## Na2PdO6 (R-3)
LAK results
remark: doubtful
mean electron effective mass: 0.59 m_e

## ordered ZnS0.5Te0.5 (R3m)
DFT-PBEsol results
volume: 23.5 Å³/atom

## KSrZrNbO6 (P4_2/mmc)
DFT (r2SCAN) results
energy relative to the F-43m order: 8.575 meV/atom

## Sr2TiSnO6 (I4/m)
DFT-PBE results
mean electron effective mass: 0.60 m_e